Computed values

compound & space group & method & result \\
\hline
Mg2Zn2SeTe3 & Pm & PET-OMAD-S (machine-learned potential) & modulus of rigidity (Hill average) 16.51 GPa; Hill-averaged Young's modulus 43.81 GPa; highest zone-center phonon frequency of the computed cell 291.3 cm^-1 \\
ScBiSb2Te6 & Pm & MACE-MPA-0+D3(BJ) (machine-learned potential) & modulus of rigidity (Hill average) 18.40 GPa; Hill-averaged Young's modulus 46.28 GPa; highest zone-center phonon frequency of the computed cell 209.2 cm^-1; energy of mixing ΔE_mix (reference states: BiSbTe3 and ScSbTe3, both in space group P2/m) -0.341 meV/atom \\
Au4O3S3 & C2 & MACE-MPA-0 (machine-learned potential) & modulus of rigidity (Hill average) 16.78 GPa; Hill-averaged Young's modulus 44.80 GPa; ν (Hill average) 0.335; longitudinal sound velocity v_l (polycrystalline) 2.805 km/s; aggregate shear-wave velocity V_S 1.398 km/s; Debye temperature Θ_D from the average sound velocity 178.1 K \\
magnesium cadmium zinc oxide Mg2CdZn3O6 & P31m & r2SCAN+D3(BJ)-ATM & modulus of rigidity (Hill average) 39.31 GPa; Hill-averaged Young's modulus 107.5 GPa; highest zone-center phonon frequency of the computed cell 606.4 cm^-1; energy of mixing ΔE_mix (reference states: CdZnO2 and MgZnO2, both in space group P3m1) -12.41 meV/atom; ν (Hill average) 0.367; longitudinal sound velocity v_l (polycrystalline) 6.077 km/s \\
SnGe2SeTe2 & P3m1 & PBE & modulus of rigidity (Hill average) 22.24 GPa; Hill-averaged Young's modulus 54.45 GPa; c11 82.28 GPa; c12 19.29 GPa; c13 19.71 GPa \\
InAlGa2O6 & R3 & MACE-MPA-0 (machine-learned potential) & modulus of rigidity (Hill average) 82.63 GPa; Hill-averaged Young's modulus 215.9 GPa; c11 332.0 GPa; c12 152.4 GPa; c13 108.4 GPa; c33 285.4 GPa \\
Hf2Nb4B5 & C2 & PET-OMat-S (machine-learned potential) & modulus of rigidity (Hill average) 119.3 GPa; Hill-averaged Young's modulus 295.2 GPa; highest zone-center phonon frequency of the computed cell 652.0 cm^-1 \\
MgCd2ZnS4 & Amm2 & MACE-MPA-0 (machine-learned potential) & modulus of rigidity (Hill average) 16.14 GPa; Hill-averaged Young's modulus 43.70 GPa; highest zone-center phonon frequency of the computed cell 333.9 cm^-1; ν (Hill average) 0.354; longitudinal sound velocity v_l (polycrystalline) 4.421 km/s; aggregate shear-wave velocity V_S 2.104 km/s \\